{"compound": "Cl_Se in free-standing monolayer 1T-HfSe2", "method": "rev-vdW-DF2", "remark": "depends on the cell's size; a lower bound, as the guest's own compounds aren't counted; not checked against measurements", "formation energy of the neutral defect under Hf-rich conditions, with μ_Cl referenced to Cl2 gas [eV]": -2.67, "formation energy of the neutral defect under Se-rich conditions, with μ_Cl referenced to Cl2 gas [eV]": -0.75}
{"compound": "IrH(PF3)3/IrSi(011), Si-terminated, axes b < a < c", "method": "rev-vdW-DF2", "sum of net atomic Bader charges over the adsorbate [e]": -0.19, "work function change upon adsorption at one adsorbate per 1.57 nm² [eV]": -0.14, "highest harmonic vibrational frequency of the adsorbate [cm-1]": 1441}